Calculated properties

compound & symmetry & system & functional & remark & result & observed \\
\hline
non-crystalline HfO2 with 6.7 surface OH groups per square nanometer & - & reaction [C6H6N]* + Ru(tmm)(CO)3 → [C6H6N]Ru(tmm)(CO)2* + CO (Ru(tmm)(CO)3 = tricarbonyl(trimethylenemethane)ruthenium) at a full inhibitor layer of aniline (bound by aniline + OH* → C6H6N* + H2O; 4.2 per nm²), less one molecule per cell,, 1.19 nm² cell & optB88-vdW//r2SCAN+rVV10 & not checked against measurements; one patch of a glass that a learned potential made & reaction energy (from the separated reactants to the adsorbed products) 0.97 eV; reaction energy (from the separated reactants to the separated products) 1.13 eV & - \\
interstitial N at the θ-CuAl2 (101)[010] symmetric tilt grain boundary & - & 4.34 solute atoms per nm² & r2SCAN + Landauer transport & this method missed its lab check on pure metals' clean boundaries; a lower structure of the clean boundary exists; may not be converged & specific resistance added to the clean boundary's 0.276 fΩ m²; specific resistance 0.945 fΩ m²; mean electron reflection probability 48.0 %; Landauer conductance per area 0.5079 ×10¹⁵ S/m² & - \\
gas-phase oxidative addition Ru(chd)(CO)2 + CH4 → RuH(CH3)(chd)(CO)2 & - & chd: 1,3-cyclohexadiene & transition-state theory with Eckart tunneling on ωB97M-V//ωB97X-D3(BJ) & this method missed its lab check on rates; may be far slower at low pressure & log10 of the rate constant in cm³ molecule⁻¹ s⁻¹ (100 °C, high-pressure limit) -21.8; log10 of the rate constant in cm³ molecule⁻¹ s⁻¹ (200 °C, high-pressure limit) -20.0; log10 of the rate constant in cm³ molecule⁻¹ s⁻¹ (300 °C, high-pressure limit) -18.7; log10 of the rate constant in cm³ molecule⁻¹ s⁻¹ (400 °C, high-pressure limit) -17.9 & - \\
adsorbate-free Ru(0001) versus β-phase Si3N4(0001) with coverages of 6.0 OH nm⁻² and 6.0 NH nm⁻² & - & initial uptake of bis(ethylcyclopentadienyl)ruthenium after the inhibitor acetylacetone (enol) (100 Pa; a full layer wherever it stays), precursor at 10 Pa & transition-state theory on optB88-vdW//r2SCAN+rVV10 (no better than guessing on published processes) & r2SCAN+rVV10 missed its lab check on sticking probabilities; first steps on ideal surfaces, not a film's selectivity; the slab has a lower form; this approach missed its lab check on selectivity; uptake on Ru(0001) is rough & log10 of the uptake rate on Ru(0001) over that on hydroxylated Si3N4 (150 °C) 16.3; log10 of the uptake rate on Ru(0001) over that on hydroxylated Si3N4 (250 °C) 11.9; log10 of the uptake rate on Ru(0001) over that on hydroxylated Si3N4 (350 °C) 8.9 & - \\
the gas-phase ion-pair formation e⁻ + 1,4-C6H4F2 → C6H3F2⁺ (SMILES Fc1[c]cc(F)cc1) + H⁻ + e⁻ & - & parent molecule: 1,4-difluorobenzene & B2GP-PLYP-D3(BJ)//ωB97X-D3(BJ) & not checked against measurements & thermochemical threshold energy at 0 K 13.56 eV & - \\
gaseous GaH2(OSiMe3) & - & - & PBE0-D3(BJ) & - & Ga-H distance (centre to ligand) 1.549 Å; Ga-O distance (centre to ligand) 1.771 Å; intrinsic atomic orbital charge on the central Ga 0.76 e; Bader charge on the central Ga 1.41 e & - \\
gaseous Ir(O)H2⁻ & - & singlet, anion of: dihydridooxoiridium & B2GP-PLYP-D3(BJ)//ωB97X-D3(BJ) & - & electronic energy of the triplet relative to the singlet 0.35 eV & - \\
amorphous oxide of In and Zn in the atomic ratio 1:1 & - & O atom (of those within 4 Å) whose 1s level changes most at an O vacancy (charge 0) & r2SCAN with half a core hole & such values missed their lab check; a learned potential made the glass; some sites may ionize in a larger cell; some sites aren't minima in HSE06; some sites include a lasting rearrangement of the glass & shift of the centroid of the O K-edge absorption (relative to the same atom without the defect, mean over 15 sites) -0.16 eV; shift of the centroid of the O K-edge absorption (relative to the same atom without the defect, lowest of 15 sites) -0.47 eV; shift of the centroid of the O K-edge absorption (relative to the same atom without the defect, highest of 15 sites) 0.32 eV; scatter (1σ) of the shift of the centroid of the O K-edge absorption (over 15 sites) 0.22 eV; shift of the centroid of the O K-edge absorption (relative to the same atom without the defect, mean over the 5 sites where it's bonded to 2 In and 2 Zn) -0.23 eV; shift of the centroid of the O K-edge absorption (relative to the same atom without the defect, mean over the 5 sites where it's bonded to 1 In and 3 Zn) -0.18 eV & - \\
alpha-alane (AlH3) & - & - & rev-vdW-DF2 & not checked against measurements & formation energy -0.06 eV per atom & formation enthalpy -11 kJ/mol, or -0.0285 eV/atom (298 K, polymeric solid) \\
the gas-phase reaction SbH2(NHMe) → SbH3 + HN=CH2 & - & - & PBE0-D3(BJ) & not checked against measurements & activation enthalpy at 298 K (one step) 293.3 kJ/mol; activation entropy at 298 K and 1 bar (one step) -9 J/(mol K) & - \\
gas-phase reaction Hf(OH)(OMe)3 → Hf(OMe)3 + OH & - & - & ωB97M-V//PBE0-D3(BJ) & not checked against measurements & bond dissociation enthalpy at 298 K 537.9 kJ/mol; Gibbs energy of reaction at 298 K and 1 bar 491 kJ/mol; Gibbs energy of reaction at 500 K and 1 bar 457 kJ/mol; Gibbs energy of reaction at 700 K and 1 bar 423 kJ/mol & - \\
GaN in the P63mc structure containing 6.1×10²⁰ zinc impurities per cubic centimeter on 1.39% of the gallium lattice positions & - & periodic array of neutral dopants, at the undoped r2SCAN lattice, no spin-orbit coupling & r2SCAN meta-GGA & not checked against measurements & spectral weight kept by the unfolded band (at the Fermi surface) 61 %; share of the band on Zn (at the Fermi surface) 5.6 %; share of the band on the replaced atom before doping (at the Fermi surface) 0.3 % & - \\
macedonite (TiPbO3) & - & N incorporated on the O sublattice (N_{O}), on the 2c site with 2 Ti neighbours at a mean 1.97 Å & DD-RSH-CAM & this method missed its lab check & transition level above valence band (+3/+2) 0.64 eV; transition level below conduction band (+3/+2) 3.24 eV; transition level above valence band (+2/-1) 1.13 eV; transition level below conduction band (+2/-1) 2.75 eV & - \\
clean (100) surface of TiN & - & reaction RuCp2 → C10H9Ru* + H* (by C-H scission, with the H going to the surface's N; RuCp2 = bis(cyclopentadienyl)ruthenium) at a full inhibitor layer of butanal (bound by butanal → C4H7O* + ½ H2; 5.6 per nm²), less one molecule per cell,, 1.78 nm² cell & r2SCAN+rVV10 & a spectator ligand has slipped on or left its metal; an unconfirmed saddle & Bader charge of the reacting Ti atom at the transition state 1.91 e; Bader charge of the reacting N atom at the transition state -1.70 e; Bader charge of the reacting C atom at the transition state -0.46 e; Bader charge of the reacting H atom at the transition state 0.40 e & - \\
XeF2 on a chlorinated rutile TiO2(110) slab with 2.6 terminal and 2.6 bridging Cl per square nanometre & - & coverage 0.87 per nm², reacted: split into Xe (unbound) and 2 × F (on Ti), 2 Xe-F bonds opened & ωB97M-V//r2SCAN+rVV10 & not checked against measurements; depends on the slab's thickness; other products may be lower & reactive adsorption energy from the gas (negative if exothermic) -4.23 eV & - \\
amorphous SiOC (9 at.% C, no H, modeled as Si42C10O64) & - & one H2O molecule & transition-state theory on rev-vdW-DF2 on r2SCAN+rVV10 geometries & not checked against measurements; the glass is a bond-switching model; may hold only below about 10^1 Pa; for the intact gas, which may also react with the glass; uncertain by an order of magnitude or more; a real film may be far more permeable; in some cells the gas only turns or shifts at the saddle, or the top is approximate, as no saddle converged & log10 of the permeability in mol/(m s Pa) (dilute gas, 25 °C, median over 5 cells) -19.2 & - \\
gas-phase dissociation AlH(nBu)⁻ → AlH + nBu⁻ & - & - & ωB97M-V//ωB97X-D3(BJ) & not checked against measurements & dissociation energy at 0 K 2.70 eV & - \\
bare Cu(111) & - & surface Cu atom (bonded to 9 Cu, and to Al of the adsorbate; level with the adsorbate-free surface's top heavy atom; one of 3 alike) beside reacted Al2Cl6 (split into Al2Cl5 (on Cu) and Cl (on Cu)), coverage 1.14 per nm² & r2SCAN+rVV10 & other products may be lower & shortest bond length Cu-Cu 2.48 Å; longest bond length Cu-Cu 2.56 Å; bond length Cu-Al (to the adsorbate) 2.56 Å & - \\
amorphous indium gallium zinc oxide with an atomic ratio of In:Ga:Zn = 3:2:1 & - & In atom (bonded to 5 O; to 4 O without the defect; 3.53 Å from the defect) at interstitial H (charge -1; as H on metal; nearest metals Ga at 1.6 Å, In at 2.5 Å, In at 2.7 Å, Ga at 3.2 Å and Ga at 3.3 Å) & LAK on r2SCAN geometries & such values missed their lab check, which had only other elements; a learned potential made the glass; usually not the lowest form at this charge; includes a lasting rearrangement of the glass & quadrupole coupling C_Q of ¹¹⁵In 411 MHz & - \\
[TiO(C2H5NO2)(H2O)4]²⁺(aq) & - & distorted octahedral, singlet, ligand bound by 1 carboxyl O, protonated at amine N; ligand, in any protonation state: glycinate & ωB97M-V/SMD//B3LYP-D4 with no outer waters & - & HOMO energy -10.904 eV; LUMO energy (may be a diffuse state) 0.135 eV; continuum solvation energy -1004.1 kJ/mol; dipole moment (about the center of mass) 21.72 D & - \\
polar orthorhombic (Pca21) Hf0.5Zr0.5O2 with Ba on 6.25% of the cation sites and compensating vacancies on 3.12% of the O sites & - & (111) film at +2% biaxial strain, one quasi-random Hf15Zr15Ba2O62 cell & DFT (PBEsol) & not checked against measurements; the polar phase is strongly distorted & mean static permittivity (at fixed strain) 32.8; static permittivity normal to the film (at fixed strain) 29.9; mean optical permittivity 5.23; static permittivity along the long axis a (at fixed strain) 25.0; static permittivity along b (at fixed strain) 30.3; static permittivity along the polar axis c (at fixed strain) 43.0 & - \\
the reaction AlH(CH3)* → Al(CH3)* + H* on Al/Ni-terminated NiAl(110) & - & - & optB88-vdW//rev-vdW-DF2 & the same calculation in rev-vdW-DF2 missed its lab check & activation barrier from the adsorbed reactant 0.10 eV & - \\
gaseous Ir(dmae)2 & - & name: bis(2-dimethylaminoethoxo)iridium & ωB97M-V//ωB97X-D3(BJ) & not checked against measurements; spin-contaminated & vertical ionization energy 6.07 eV & - \\
diamond cubic Si & Fd-3m, no. 227 & Tl on a lattice site (Tl_{Si}) & r2SCAN meta-GGA & - & unpaired electrons (charge 0) 1; unpaired electrons (charge -1) 0.0; local moment on the Tl atom (charge 0, in its PAW sphere) 0.08 μB & - \\